Computed values

zinc-blende GeSi, S_Ge, ordered model, charge q = 0; DFT (PBEsol) (remark: rough, as its electronic state depends on the k-points; the force constants are rough); S–Si stretching force constant for the 4 nearest Si neighbors 1.0 eV/Å²
AgLaP₂Se₆ (monolayer, CuInP₂S₆-type), whole-cell coherent switching, frozen lattice; DFT (PBEsol) (remark: not checked against measurements); polarization reversal barrier 217.22 meV per 10-atom cell
single Al adatom on a suspended As monolayer with the buckled hexagonal structure; HSE06 hybrid DFT; q_max (stable charge states) 1 e; most negative stable charge state -1 e
HfO2/SiO2 on Si(001), added S atom (bonded to 1 H at 1.34 Å and 1 Si at 2.13 Å with an angle of 97°; 0.4 Å into the amorphous SiO2 from the Si/SiO2 interface at the channel's upper face) at a Si dangling bond (backed by two Si and one O) with added SH (charge 0; at the Si/SiO2 interface at the channel's upper face) in a stack; HSE06 ΔSCF (remark: atoms' shifts narrowly missed their lab check; one small model of the interface); S 2p3/2 BE (vs. Si VBM, calibrated to one measured peak) 161.81 eV
α-Ga2O3 (R-3c) with H on 2.08% of the O sites (1.3×10²¹ cm⁻³), periodic array of neutral dopants, at the undoped r2SCAN lattice, no spin-orbit coupling; TASK on r²SCAN geometries (remark: the same calculation in HSE06 missed its lab check); m_opt,∥c (undoped host, RBA, matched electron concentration) 0.465 m₀; optical effective mass perpendicular to the c axis (undoped host, rigid bands, same electron concentration) 0.438 m₀
reaction Ru(cymene)(tmm)* → Ru(cymene)* + tmm* on Ru(0001) precovered with 5.0 H per nm², 1.59 nm² cell, cymene: p-cymene, tmm: trimethylenemethane; harmonic transition-state theory on r²SCAN+rVV10//rev-vdW-DF2 (remark: the same calculation in rev-vdW-DF2 missed its lab check on clean surfaces' barriers; the search may have missed a lower arrangement of the layer; any barrier to entering the layer is left out; DFT didn't follow the whole path; may be too fast, as any rise to the separated fragments isn't counted); base-10 logarithm of the reaction probability per incident gas molecule at 300 °C, if not blocked by the layer 0.0
cubic yttrium sesquioxide (Ia-3), Ge_Y–Hᵢ, charge +2, C1 symmetry, local vibrational mode: the 2nd highest of 3 found about its light atoms, a bend or wag of H across its bond to O; PBEsol at r²SCAN's lattice; ω_harm 984 cm⁻¹
a regular As-As bond near the interface of Al2O3 on As-terminated GaAs(001), 1.5 Å into the GaAs from interface 2, the lower As-terminated (001) face of GaAs against Al2O3, total charge 0, reaction: As-As + H2O → As-OH + H-As; r2SCAN meta-GGA (remark: one path at one site in one model; may include a change elsewhere in the stack; more than one step, with one saddle converged; not checked against measurements); ΔE‡ (forward) 2.60 eV; ETS − EFS 1.45 eV
non-polar orthorhombic (Pbcn) HfO2 with La on 3.12% of the cation sites and V on 3.12% of the cation sites, stress-free, one quasi-random Hf30LaVO64 cell; r²SCAN+rVV10 (remark: not checked against measurements); shortest pseudocubic lattice parameter 4.922 angstrom; intermediate pseudocubic lattice parameter 5.195 angstrom; length of the longest pseudocubic cell edge 5.698 angstrom
the transition state of the gas-phase protolysis Al(CH3)ClF + HF → AlClF2 + CH4, singlet path; ωB97X-D3(BJ); forming H–C bond length 1.59 angstrom; Mayer's bond order for the nascent hydrogen-carbon bond 0.28
amorphous indium gallium oxide with an atomic In:Ga ratio of 1:5, H atom (neighbours In at 1.80 Å (which has 4 O), In at 2.33 Å (5 O); nearest O at 2.49 and 2.53 Å) at an O vacancy holding one H (charge 0; as H on metal; the missing O was bonded to 1 In and 2 Ga; nearest metals Ga at 1.7 Å, In at 1.9 Å, Ga at 2.3 Å, Ga at 3.3 Å and In at 3.4 Å); HSE06 on r²SCAN geometries (remark: not checked against measurements; a learned potential made the glass; this form is never the stable one in HSE06); one-third of the trace of the ¹H hyperfine tensor 261 MHz; weakest principal hyperfine coupling to the hydrogen-1 nucleus 258 MHz; intermediate-magnitude principal value of the ¹H hyperfine tensor 259 MHz; principal value of A(¹H) with the largest magnitude 266 MHz
single Mo adatom on a coherently strained Ag bilayer on a substrate of Pt(111); r²SCAN+rVV10 (remark: this method missed its lab check on metal adatoms; the slab's magnetism may be an artefact; the added element's arrangement is assumed); adsorption energy relative to the free atom (negative = bound) -2.043 eV